First-principles data

Within DFT (r2SCAN), LiPrO2 [I4/mcm] (remark: 4f moments left out) is found to have a magnetic moment of 0.00 μB/atom.

CaY2S4 [Imma] was studied in DFT (r2SCAN), where its volume equals 25.3 Å³/atom.

Within hybrid DFT (HSE06), Li2AgO2 [C2/m] is found to have a formation energy of -1.10 eV/atom.

Li2PdO3 [C2/m] was studied in DFT-PBE, where its formation energy equals -1.30 eV/atom.

VNiPt2 [I4/mmm] was studied in DFT (r2SCAN), where its density equals 15.49 g/cm³, its cohesive energy equals 5.66 eV/atom and its states at Fermi level equals 0.62 per eV per atom.

Ba3CuO5 [I4/mcm] was studied in DFT (r2SCAN), where its volume equals 17.1 Å³/atom.

K2AgAuCl6 [C2/m] was studied in hybrid DFT (HSE06), where its calculated band gap equals 1.00 eV.

Within an optimally tuned hybrid with spin-orbit coupling, RbZnP3O9 [R3] is found to have a calculated band gap of 9.01 eV.

As2O3 [P21] was studied in r²SCAN+rVV10, where its density equals 3.73 g/cm³ and its cohesive energy equals 4.19 eV/atom. Measurements on As2O3 (amorphous) find a density of 3738 kg/m³ (298 K). Measurements on As2O3 (phase not stated) find a cohesive energy of 4.16 eV per atom (heats of formation).

ZrTa3Nb2N3 [Cm] was studied in DFT-PBE, where its volume equals 13.8 Å³/atom.

Within DFT-PBE, WCr2MnB4 [Imm2] is found to have a magnetic moment of 0.00 μB/atom.

Within r²SCAN+rVV10, BaPtTe [P213] is found to have a volume of 29.9 Å³/atom.